Computed values

Within ωB97M-V//r2SCAN+rVV10, Mo(CO)6 adsorbed on a full inhibitor layer of benzotriazole (bound by benzotriazole + OH* → C6H4N3* + H2O; 2.1 per nm²) on amorphous SiO2 with 4.1 OH per nm² (1.45 nm² cell) (remark: not checked against measurements; one patch of a glass that a learned potential made; the slab has a lower form) is found to have an adsorption energy of the intact molecule, negative when bound of -0.78 eV. Within RPBE, the O atom at the [1-210]-axis symmetric tilt grain boundary on the (10-13) plane of hcp Ru (one solute per 0.67 nm² of boundary area) (remark: only its sign in r2SCAN was checked against measurements) is found to have a Rice-Wang change in work of separation per solute atom, solute at its most stable site on either fracture surface (negative if embrittling) of -3.43 eV. O vacancy in the vicinity of the a-Al2O3/a-ZrO2 interface (at a depth of 2.0 Å in amorphous Al2O3 from interface 2, with 3 Al and 1 Zr nearest neighbors, E_F = E_VBM of a-ZrO2, relative to molecular O2) was studied in HSE (remark: one site in one model; not checked against measurements), where its defect formation energy E_f for q = 0 equals 6.09 eV. gaseous BiCl (name: bismuth monochloride) was studied in ωB97M-V//ωB97X-D3(BJ), where its Bi 6p contribution to the orbital occupied by the extra electron at the optimized anion geometry equals 94 %, its Cl 3p contribution to the orbital occupied by the extra electron at the optimized anion geometry equals 4 % and its rms radius of the added electron's orbital at the anion equilibrium geometry equals 2.0 Å. The ligand transfer F* + AlH(CH3)2 → H* + AlF(CH3)2, which hands H to a top Zn atom (originally bonded to 4 F and 1 O) on surface-fluorinated wurtzite ZnO(10-10), θ(F) = 11.9 nm⁻² (1.34 nm² surface cell) was studied in HSE06-D3(BJ)//r2SCAN+rVV10 (remark: r2SCAN+rVV10 missed its lab check on barriers; a lower path may exist; the surface is metastable, as it has a lower form), where its barrier height measured from the adsorbed state equals 0.57 eV, its transition state energy with respect to the separated reactants equals -1.50 eV, its activation energy of the reverse reaction, measured from the adsorbed products equals 1.10 eV and its overall activation barrier including product desorption (maximum energy increase from any state to a subsequent one) equals 1.87 eV. Within ωB97M-V//ωB97X-D3(BJ), the gas-phase dissociative ionization e⁻ + NbBr5 → NbBr4⁺ + Br + 2 e⁻ (remark: not checked against measurements) is found to have a reaction threshold energy from thermochemistry at 0 K of 9.56 eV. Within HSE06 on r2SCAN geometries, an In atom (bonded to 6 O; 2.90 Å from the defect) at interstitial H (charge -1; as a hydroxyl; nearest metals Zn at 2.4 Å, Ga at 2.7 Å, In at 2.8 Å, In at 2.9 Å and Zn at 3.3 Å) in amorphous InGaZnO4 (remark: such values missed their lab check, which had only other elements; a learned potential made the glass; metals trap two of the electrons, and in HSE06 such forms are almost never as stable as charge +1; includes a lasting rearrangement of the glass) is found to have a ¹¹⁵In NMR quadrupolar coupling parameter C_Q of 232 MHz. substitutional Cl on one Si site 3.1 Å below the Si-terminated PtSi(011) surface (indexed with b < a < c) was studied in RPBE on rescaled rev-vdW-DF2 geometries (remark: the same calculation in rev-vdW-DF2 missed its lab check on pure metals), where its ΔE for host + HCl(g) → host with Cl replacing one Si + ½ H2(g) + Si(s) equals 3.62 eV and its ΔE_seg (this site minus the equivalent site at 5.1 Å depth) equals 0.14 eV.